Calculated properties

formula; space group; theory; result
monoclinic C10H8MnO6; C2/c; r2SCAN+rVV10; "mean on site force constant (Mn) 156 N/m; mean on site force constant (H) 231 N/m; mean on site force constant (C) 797 N/m; mean on site force constant (O) 430 N/m"
monazite-type strontium selenate; -; r2SCAN meta-GGA; "mean on site force constant (Sr) 96 N/m; mean on site force constant (Se) 968 N/m; mean on site force constant (O) 263 N/m"
orthorhombic GaFeNiO4; Imma; r2SCAN+U; "mean on site force constant (Ni) 245 N/m; mean on site force constant (Fe) 304 N/m; mean on site force constant (Ga) 266 N/m; mean on site force constant (O) 219 N/m"
monoclinic RhTeCl; C2/m; r2SCAN+rVV10; "mean on site force constant (Rh) 219 N/m; mean on site force constant (Te) 179 N/m; mean on site force constant (Cl) 73 N/m"
HgCd2Se2S; Cmc21; r2SCAN+rVV10; "mean on site force constant (Hg) 68 N/m; mean on site force constant (Cd) 90 N/m; mean on site force constant (Se) 116 N/m; mean on site force constant (S) 120 N/m"
rhombohedral AlZnSbTe; R3m; r2SCAN+rVV10; "mean on site force constant (Zn) 84 N/m; mean on site force constant (Al) 138 N/m; mean on site force constant (Sb) 153 N/m; mean on site force constant (Te) 120 N/m"
NaSi; C2/c; r2SCAN meta-GGA; "mean on site force constant (Na) 28 N/m; mean on site force constant (Si) 131 N/m"
dehydrated K-natrolite (Al2K2Si3O10); -; r2SCAN meta-GGA; "mean on site force constant (K) 24 N/m; mean on site force constant (Al) 471 N/m; mean on site force constant (Si) 780 N/m; mean on site force constant (O) 353 N/m"